Simulation summary

reactant complex of the gas-phase abstraction Ir(EtCp)(chd) + OH → Ir(cyclo[CH2CHCHCHCHCH])(EtCp) + H2O, doublet; chd: 1,3-cyclohexadiene by ωB97X-D3(BJ) => S_rel (298 K, 1 bar, separated reactants as zero) -134.5 J/(mol K), Ir···O separation in the additional bonding contact between the reactants 1.96 Å, Mayer bond order (MBO) of the additional Ir–O bond linking the reactants 0.92, net Hirshfeld charge on the first reactant moiety 0.20 e, net unpaired spin population on the atoms from the first reactant 0.83
reactant complex of the gas-phase reaction Si(CH3)2(N(CH3)2)2 + Si(OH)(OSiH3)3 → Si(OH)(CH3)2(N(CH3)2) + Si(OSiH3)3(N(CH3)2), singlet; second reactant: a molecular model of a lone silanol; surface modeled: silica by ωB97X-D3(BJ) => S_rel (298 K, 1 bar, separated reactants as zero) -213.6 J/(mol K), N···H separation in the additional bonding contact between the reactants 1.68 Å, Mayer bond order (MBO) of the additional N–H bond linking the reactants 0.14, net Hirshfeld charge on the first reactant moiety 0.18 e